Computed values

Calculations on Ba4H4At3I (space group I4mm) with DD-RSH-CAM yield a computed smallest direct gap of 4.300 eV.
Calculations on In2Al2PAs3 (space group R3m) with r2SCAN+D3(BJ) yield a computed smallest direct gap of 1.083 eV.
Calculations on Be3Zn3S5Se (space group P3m1) (+1% biaxial strain in the (0001) plane) with DFT-HSE06 yield a computed smallest direct gap of 3.422 eV.
With optB88-vdW, we obtain for beryllium cadmium zinc sulfide (BeCdZn2S4) (space group R3m) (-1.5% biaxial strain in the (0001) plane) a computed smallest direct gap of 1.610 eV.